The (112) surface of Mg8Rh2Pd (space group C2/m) (top layer Mg, then Mg6Rh2Pd) was studied in DFT-r2SCAN, where its specific surface energy equals 1.04 J m⁻².
Within r²SCAN+rVV10, the (0001) surface of K3As (space group P63/mmc) (top layer K, then KAs) is found to have a specific surface energy of 0.28 J m⁻².
The (40-1) surface of BaTe2F10 (space group C2/c) (top layer F (out of 3 F), then TeF (out of TeF2), F (out of TeF2), 2 F (out of 3 F) and Ba) was studied in r²SCAN+rVV10, where its specific surface energy equals 0.30 J m⁻².
The (110) surface of BaSn (space group Cmcm) (ending in Ba over Sn) was studied in DFT-r2SCAN, where its specific surface energy equals 0.70 J m⁻².
The (100) surface of LaMg5Ir2 (space group Immm) (ending in LaMg5Ir2 over LaMg5Ir2) was studied in DFT-r2SCAN, where its specific surface energy equals 1.12 J m⁻².
Within r²SCAN+rVV10, the (10-14) surface of SbSiTe3 (space group R-3) (top layer Te, then Te, Sb and Si) is found to have a specific surface energy of 0.33 J m⁻².
The (0001) surface of AgBiO3 (space group R-3) (ending in Ag over 3 O) was studied in DFT-r2SCAN, where its specific surface energy equals 0.28 J m⁻².
The (10-11) surface of hexagonal close-packed Al (top layer Al, then Al) was studied in DFT-r2SCAN, where its specific surface energy equals 0.94 J m⁻². Experiment gives Al (Fm-3m) a mean surface energy of 1.14 J/m² (in ultra high vacuum or helium).
The (100) surface of Cs2PdH4 (space group P42/mnm) (top layer H, then Cs2PdH2) was studied in r²SCAN+rVV10, where its specific surface energy equals 0.25 J m⁻².
Within DFT-r2SCAN, the (100) surface of TmBe13 (space group Fm-3c) (ending in half a plane of Tm over 2 Be) is found to have a specific surface energy of 2.36 J m⁻².
The (010) surface of K3CeP2S8 (space group P21/c) (top layer K, then K and S) was studied in r²SCAN+rVV10, where its specific surface energy equals 0.23 J m⁻².
The (101) surface of BaDy2PdO5 (space group P4/mbm) (top layer Dy, then 2 O) was studied in DFT-r2SCAN, where its specific surface energy equals 1.37 J m⁻².